compound & symmetry & case & theory & electron affinity [eV] \\
\hline
Au2O3 & Fdd2 & (010) surface, 13.0 Å film & PW91 & 6.32 \\
rhombohedral Bi2Se3 & R-3m & sheet, 1 layer & HSE06@PBE & 4.84 \\